Compound  System  Functional  Remark  Result
bare CoSi2(111), ending in a Si-Co-Si trilayer  N atom (in C6H18N3Sn; bonded to 2 C and Sn) of reacted Sn(NMe2)4 (split into C6H18N3Sn (on Co and Si) and C2H6N (on Si)), coverage 0.91 per nm²  r2SCAN on r2SCAN+rVV10 geometries  other products may be lower; the hole is probably overscreened in this small cell  Bader charge of N (with the core hole, counting its charge) -1.18 e; adsorbate's gain of Bader electrons with the core hole (which overstates the charge transfer) 0.69
reaction Ti(N(CH3)2)2(NH2)Cl* → Ti(N(CH3)2)2(HCl)(NH)* on N/Ti-terminated TiN(100)  -  rev-vdW-DF2  this method missed its lab check  activation barrier from the adsorbed reactant 2.51 eV
decomposition of adsorbed CH<sub>3</sub>NC(CH<sub>3</sub>)(O)NCH<sub>3</sub> to adsorbed CH<sub>3</sub>NC(CH<sub>3</sub>)O and adsorbed CH<sub>3</sub>N on the Ru(10-15) surface  -  rev-vdW-DF2  this method missed its lab check  activation barrier from the adsorbed reactant 0.51 eV
free pair of neutral silicon and silver atoms  lowest electronic state found, head-on collision, vs. center-of-mass energy  scalar-relativistic ωB97M-V  not checked against measurements  distance of closest approach (at 1000 eV) 0.535 Å; distance of closest approach (at 3000 eV) 0.3639 Å
amorphous Ga-Zn oxide (Ga:Zn = 1:1)  O atom (neighbours Ga at 1.90 Å (which has 4 O), Zn at 1.99 Å (4 O), Zn at 2.00 Å (4 O), Zn at 2.04 Å (3 O); 3.24 Å from the defect) at an O vacancy holding one H (charge 0; as H on metal; the missing O was bonded to 1 Ga and 2 Zn; nearest metals Ga at 1.6 Å, Zn at 1.7 Å, Zn at 2.3 Å, Ga at 3.2 Å and Ga at 3.4 Å)  r²SCAN  not checked against measurements; a learned potential made the glass; this form is never the stable one in HSE06  isotropic ¹⁷O hyperfine coupling -28.7 MHz; principal ¹⁷O hyperfine value (smallest in size) -20.5 MHz; principal ¹⁷O hyperfine value (middle in size) -20.5 MHz; principal ¹⁷O hyperfine value (largest in size) -45.2 MHz
gas-phase reaction LaCp2I → LaCp2 + I  -  a collision-limit estimate on ωB97M(2)//PBE0-D3(BJ)  not checked against measurements  log10 of an upper bound on the high-pressure rate constant in s⁻¹ (200 °C) -28.4; log10 of an upper bound on the high-pressure rate constant in s⁻¹ (300 °C) -20.7; log10 of an upper bound on the high-pressure rate constant in s⁻¹ (400 °C) -15.3
F-Si(100)(2×1) with one Si-F bond on each dimer atom  one impact of a neutral 25 eV Ar atom, incident along the normal, on a line that passes 1.28 Å from F 1.5 Å above the top and 1.26 Å from Si at the top, slab at 0 K, at the moment of the greatest force on the projectile  RPBE on r2SCAN geometries  not checked against measurements; one trajectory, not a mean  potential energy (relative to the slab at rest and the projectile far away) 4.91 eV
cleavage of the HCHO–F bond in gas-phase CH<sub>2</sub>FO  parent molecule: fluoromethoxy radical  r2SCAN-D4//ωB97X-D3(BJ)  not checked against measurements  bond dissociation energy at 0 K 2.16 eV